Simulation summary

formula & case & theory & remark & ΔE$_{B}$(Li 1s) relative to Li_Ga (q = -2) [eV] \\
\hline
β-Ga$_{2}$O$_{3}$ & Li-for-Ga substitution complexed with the H interstitial, charge -1, on the Ga site with 4 O at 1.84 to 1.87 Å, atom: Li with 4 O at 1.82 to 2.05 Å, part of the defect & PBEsol ΔSCF on r²SCAN geometries & such values missed their lab check, which had only other elements & -0.08 \\